crystal, space group, theory, N(EF) [per eV per atom]
rhombohedral TaZr3Hf3N8, R-3m, r²SCAN, 0.24